Computed values

Within ωB97M-V//ωB97X-D3(BJ), the gas-phase dissociation SiMe2(vinyl)⁺ → SiMe2⁺ + C2H3 (remark: not checked against measurements) is found to have a D(0 K) of 4.75 eV.
Within ωB97M-V//ωB97X-D3(BJ), Mo(C6H6)(CO)3⁻(g) → Mo(C6H6)(CO)2⁻(g) + CO(g) (remark: not checked against measurements) is found to have a D(0 K) of 1.25 eV.
Within ωB97M-V//ωB97X-D3(BJ), the gas-phase dissociation Al(EtCp)Me⁺ → AlMe⁺ + EtCp (remark: not checked against measurements) is found to have a D(0 K) of 4.83 eV.
MoCl2Br2⁺ → Br⁺ + MoCl2Br in the gas phase was studied in ωB97M-V//ωB97X-D3(BJ) (remark: not checked against measurements), where its D(0 K) equals 5.55 eV.
Within ωB97M-V//ωB97X-D3(BJ), the gas-phase dissociation TeH(OMe)⁺ → TeH + OCH3⁺ (rearranged) (remark: not checked against measurements) is found to have a D(0 K) of 0.76 eV.
Within ωB97M-V//ωB97X-D3(BJ), SnFBr2⁻(g) → SnBr2⁻(g) + F(g) (remark: not checked against measurements) is found to have a D(0 K) of 5.31 eV.
Mo(C2H4)(CO)3⁻(g) → Mo(C2H4)(CO)2⁻(g) + CO(g) was studied in ωB97M-V//ωB97X-D3(BJ) (remark: not checked against measurements), where its D(0 K) equals 2.23 eV.
BFBr2⁻(g) → BBr2(g) + F⁻(g) was studied in ωB97M-V//ωB97X-D3(BJ) (remark: not checked against measurements), where its D(0 K) equals 4.18 eV.
Within ωB97M-V//ωB97X-D3(BJ), the gas-phase dissociation SiH2Et⁻ → SiH2 + C2H5⁻ (remark: not checked against measurements) is found to have a D(0 K) of 3.99 eV.
Within ωB97M-V//ωB97X-D3(BJ), the gas-phase dissociation Rh(Me-amd)(CO)⁺ → Rh(Me-amd) + CO⁺ (Me-amd: N,N'-dimethylacetamidinato) (remark: not checked against measurements; a ground state's spin is unsure) is found to have a D(0 K) of 9.54 eV.
Within ωB97M-V//ωB97X-D3(BJ), the gas-phase dissociation Ge(NHMe)(NEtMe)⁻ → Ge(NHMe)⁻ + NEtMe (remark: not checked against measurements; a ground state's spin is unsure; the ion is at best metastable) is found to have a D(0 K) of 2.62 eV.
MoF4(NH2)⁺ → F⁺ + MoF3(NH2) in the gas phase was studied in ωB97M-V//ωB97X-D3(BJ) (remark: not checked against measurements), where its D(0 K) equals 12.40 eV.
the gas-phase dissociation GeCl(NMe2)2⁻ → Ge(NMe2)2 + Cl⁻ was studied in ωB97M-V//ωB97X-D3(BJ) (remark: not checked against measurements), where its D(0 K) equals 1.10 eV.
the gas-phase dissociation HfF2(OH)⁻ → HfF(OH) + F⁻ was studied in ωB97M-V//ωB97X-D3(BJ) (remark: not checked against measurements), where its D(0 K) equals 4.16 eV.
Within ωB97M-V//ωB97X-D3(BJ), the gas-phase dissociation SnCl3(OMe)⁺ → SnCl3 + OCH3⁺ (rearranged) (remark: not checked against measurements) is found to have a D(0 K) of 0.25 eV.
the gas-phase dissociation HfCl3(acac)⁺ → HfCl3⁺ + acac (acac: acetylacetonato) was studied in ωB97M-V//ωB97X-D3(BJ) (remark: not checked against measurements), where its D(0 K) equals 4.19 eV.
Within ωB97M-V//ωB97X-D3(BJ), the gas-phase dissociation TaO(OH)2⁺ → Ta(OH)2⁺ + O (remark: not checked against measurements; a ground state's spin is unsure) is found to have a D(0 K) of 6.94 eV.
the gas-phase dissociation InMe(OH)2⁺ → InMe(OH) + OH⁺ was studied in ωB97M-V//ωB97X-D3(BJ) (remark: not checked against measurements), where its D(0 K) equals 7.18 eV.
the gas-phase dissociation NbF3Cl2⁻ → NbF2Cl2 + F⁻ was studied in ωB97M-V//ωB97X-D3(BJ) (remark: not checked against measurements), where its D(0 K) equals 4.34 eV.
Within ωB97M-V//ωB97X-D3(BJ), the unimolecular decomposition of the isolated Se(SiH3)Cl cation to SeCl + SiH3⁺ (remark: not checked against measurements) is found to have a D(0 K) of 2.05 eV.
the gas-phase dissociation InI⁺ → In + I⁺ was studied in ωB97M-V//ωB97X-D3(BJ) (remark: not checked against measurements; the ion may have a lower form), where its D(0 K) equals 4.68 eV.
B(SiH3)Cl2⁻(g) → B(SiH3)Cl(g) + Cl⁻(g) was studied in ωB97M-V//ωB97X-D3(BJ) (remark: not checked against measurements), where its D(0 K) equals 2.30 eV.
Within ωB97M-V//ωB97X-D3(BJ), SO2F⁺ → SO2⁺ + F (gas phase) (remark: not checked against measurements) is found to have a D(0 K) of 3.52 eV.
SnF3Cl⁺ → F⁺ + SnF2Cl in the gas phase was studied in ωB97M-V//ωB97X-D3(BJ) (remark: not checked against measurements), where its D(0 K) equals 9.54 eV.
Within ωB97M-V//ωB97X-D3(BJ), the gas-phase dissociation GaCl2(NMe2)⁺ → GaCl2⁺ + NMe2 (remark: not checked against measurements) is found to have a D(0 K) of 2.90 eV.
the gas-phase dissociation InHEt⁻ → InH⁻ + C2H5 was studied in ωB97M-V//ωB97X-D3(BJ) (remark: not checked against measurements), where its D(0 K) equals 1.95 eV.
the gas-phase dissociation CrOCl⁻ → CrCl + O⁻ was studied in ωB97M-V//ωB97X-D3(BJ) (remark: not checked against measurements; unsure, as CCSD(T) disagrees), where its D(0 K) equals 5.12 eV.
the gas-phase dissociation AlEtCl2⁺ → AlEtCl + Cl⁺ was studied in ωB97M-V//ωB97X-D3(BJ) (remark: not checked against measurements), where its D(0 K) equals 8.63 eV.
Within ωB97M-V//ωB97X-D3(BJ), ZnCl2(NH3)⁻(g) → ZnCl2⁻(g) + NH3(g) (remark: not checked against measurements) is found to have a D(0 K) of 0.20 eV.
Within ωB97M-V//ωB97X-D3(BJ), the gas-phase dissociation CF3CH=CHF⁺ → CHFCHCF2 + F⁺ (parent molecule: (E)-1,3,3,3-tetrafluoropropene) (remark: not checked against measurements) is found to have a D(0 K) of 11.71 eV.
Within ωB97M-V//ωB97X-D3(BJ), the gas-phase dissociation Al(CH2Ph)Cl2⁻ → Al(CH2Ph)Cl⁻ + Cl (remark: not checked against measurements) is found to have a D(0 K) of 4.18 eV.
SiHFCl2⁻(g) → SiHCl2⁻(g) + F(g) was studied in ωB97M-V//ωB97X-D3(BJ) (remark: not checked against measurements), where its D(0 K) equals 4.47 eV.